DFT results

| Crystal | Space group | Case | Theory | Remark | Result |
|---|---|---|---|---|---|
| austenite (iron) | - | substitutional Al atom, 1 in every 27 substituted | PBEsol+DMFT | - | largest long-lived d-shell local moment in the paramagnetic state 1.678 μB; instantaneous d-shell moment (maximum over sites) 2.365 μB |
| Cr2B | I4/mcm | - | PBEsol+DMFT | - | largest long-lived d-shell local moment in the paramagnetic state 0.208 μB; instantaneous d-shell moment (maximum over sites) 1.910 μB; quasi-particle mass in units of the bare band mass 1.245 |
| PtPdSeS3 | Cm | - | PBEsol+DMFT | - | largest long-lived d-shell local moment in the paramagnetic state 0.000 μB; instantaneous d-shell moment (maximum over sites) 1.003 μB |
| TaMnCo2 | Fm-3m | neutral Ta vacancy, supercell of 32 atoms | PBEsol+DMFT | - | largest long-lived d-shell local moment in the paramagnetic state 3.609 μB; instantaneous d-shell moment (maximum over sites) 3.757 μB |
| TiVFeCo | F-43m | neutral Fe vacancy, supercell of 32 atoms | PBEsol+DMFT | - | largest long-lived d-shell local moment in the paramagnetic state 0.821 μB; instantaneous d-shell moment (maximum over sites) 2.098 μB |
| V5S8 | C2/m | Fe substituting for V (site 1 of 3), 1 in 10 | PBEsol+DMFT | - | largest long-lived d-shell local moment in the paramagnetic state 1.799 μB; instantaneous d-shell moment (maximum over sites) 2.308 μB |
| MnPtS4 | P2/m | - | PBEsol+DMFT | - | largest long-lived d-shell local moment in the paramagnetic state 3.243 μB; instantaneous d-shell moment (maximum over sites) 3.464 μB |
| Ni5Ge(110) | Cmme | 4.0 Å thin film | PBEsol+DMFT | - | largest long-lived d-shell local moment in the paramagnetic state 0.385 μB; instantaneous d-shell moment (maximum over sites) 1.034 μB; quasi-particle mass in units of the bare band mass 2.411 |
| Cr3NbTi2N6 | P3m1 | neutral Cr vacancy (site 2 of 3), supercell of 48 atoms | PBEsol+DMFT | - | largest long-lived d-shell local moment in the paramagnetic state 2.755 μB; instantaneous d-shell moment (maximum over sites) 3.011 μB |
| PdAgTl2Cl6 | Fm-3m | - | PBEsol+DMFT | - | largest long-lived d-shell local moment in the paramagnetic state 0.274 μB; instantaneous d-shell moment (maximum over sites) 1.065 μB |
| Ti5N | C2/c | - | PBEsol+DMFT | - | largest long-lived d-shell local moment in the paramagnetic state 0.137 μB; instantaneous d-shell moment (maximum over sites) 1.637 μB; quasi-particle mass in units of the bare band mass 1.230 |
| ZrCoNiSn | F-43m | Pd incorporated on the Co sublattice, 1 in every 8 substituted | PBEsol+DMFT | - | largest long-lived d-shell local moment in the paramagnetic state 0.574 μB; instantaneous d-shell moment (maximum over sites) 1.472 μB |
| HfMnPd6 | P4/mmm | Li incorporated on the Pd sublattice (next to 4 Hf and 8 Pd), 1 in every 24 substituted | PBEsol+DMFT | - | largest long-lived d-shell local moment in the paramagnetic state 4.146 μB; instantaneous d-shell moment (maximum over sites) 4.217 μB |
| VFeSb | P63/mmc | - | PBEsol+DMFT | - | largest long-lived d-shell local moment in the paramagnetic state 0.903 μB; instantaneous d-shell moment (maximum over sites) 2.126 μB |
| Ti6C5O | C2/m | neutral C vacancy (site 3 of 3), 36-atom cell | PBEsol+DMFT | - | largest long-lived d-shell local moment in the paramagnetic state 0.074 μB; instantaneous d-shell moment (maximum over sites) 1.513 μB |
| L10 FeNi(110) | P4/mmm | 8.7 Å thin film | PBEsol+DMFT | - | largest long-lived d-shell local moment in the paramagnetic state 2.673 μB; instantaneous d-shell moment (maximum over sites) 2.839 μB |
| H2MnAsO5 | C2/c | - | PBEsol+DMFT | not the ground state | largest long-lived d-shell local moment in the paramagnetic state 3.913 μB; instantaneous d-shell moment (maximum over sites) 3.988 μB |
| Fe3Pt | Pm-3n | neutral Fe-on-Pt antisite defect, supercell of 32 atoms | PBEsol+DMFT | - | largest long-lived d-shell local moment in the paramagnetic state 2.444 μB; instantaneous d-shell moment (maximum over sites) 2.720 μB |
| Ag2CuPO4 | P1 | neutral Ag vacancy (5-fold site), supercell of 32 atoms | PBEsol+DMFT | - | largest long-lived d-shell local moment in the paramagnetic state 0.001 μB; instantaneous d-shell moment (maximum over sites) 0.199 μB |
| RuAgO4 | C2/c | Mn incorporated on the Ru sublattice, 1 in every 4 substituted | PBEsol+DMFT | - | largest long-lived d-shell local moment in the paramagnetic state 0.242 μB; instantaneous d-shell moment (maximum over sites) 1.811 μB |
| Ta4Mo3Ir | Pmmm | Hf incorporated on the Ta sublattice (next to 4 Ir and 4 Mo), 25% Hf doping | PBEsol+DMFT | - | largest long-lived d-shell local moment in the paramagnetic state 0.088 μB; instantaneous d-shell moment (maximum over sites) 1.717 μB |
| CrCo7 | Fm-3m | neutral Cr vacancy, supercell of 32 atoms | PBEsol+DMFT | - | largest long-lived d-shell local moment in the paramagnetic state 1.171 μB; instantaneous d-shell moment (maximum over sites) 2.467 μB |
| Fe5CoNi4 | P4/mmm | - | PBEsol+DMFT | - | largest long-lived d-shell local moment in the paramagnetic state 2.240 μB; instantaneous d-shell moment (maximum over sites) 2.591 μB |
| Ti3Cu2O | P4132 | Ni incorporated on the Cu sublattice, 1 in every 8 substituted | PBEsol+DMFT | - | largest long-lived d-shell local moment in the paramagnetic state 0.279 μB; instantaneous d-shell moment (maximum over sites) 1.644 μB |
| PtNi2Cu4 | R3m | - | PBEsol+DMFT | - | largest long-lived d-shell local moment in the paramagnetic state 0.315 μB; instantaneous d-shell moment (maximum over sites) 1.030 μB |
| Fe3As | Pm-3n | Pb substituting for As, 1 in 8 | PBEsol+DMFT | - | largest long-lived d-shell local moment in the paramagnetic state 1.670 μB; instantaneous d-shell moment (maximum over sites) 2.277 μB |
| Co2ZrSi2 | I4/mmm | - | PBEsol+DMFT | - | largest long-lived d-shell local moment in the paramagnetic state 0.111 μB; instantaneous d-shell moment (maximum over sites) 1.355 μB |
| Nb4InC2O | P-6m2 | - | PBEsol+DMFT | - | largest long-lived d-shell local moment in the paramagnetic state 0.104 μB; instantaneous d-shell moment (maximum over sites) 1.698 μB |
| V2ReMoS8 | Pmm2 | - | PBEsol+DMFT | - | largest long-lived d-shell local moment in the paramagnetic state 0.267 μB; instantaneous d-shell moment (maximum over sites) 1.787 μB |
| Co2AlSi(110) | P4/mmm | 3.8 Å thin film | PBEsol+DMFT | - | largest long-lived d-shell local moment in the paramagnetic state 0.468 μB; instantaneous d-shell moment (maximum over sites) 1.405 μB; quasi-particle mass in units of the bare band mass 1.865 |
| CrAsTe | P213 | neutral As-on-Cr antisite defect, supercell of 24 atoms | PBEsol+DMFT | - | largest long-lived d-shell local moment in the paramagnetic state 3.410 μB; instantaneous d-shell moment (maximum over sites) 3.613 μB |
| ordered CoIn0.2Al0.8(101) | P4/mmm | 5.6 Å thin film | PBEsol+DMFT | - | largest long-lived d-shell local moment in the paramagnetic state 1.408 μB; instantaneous d-shell moment (maximum over sites) 1.754 μB |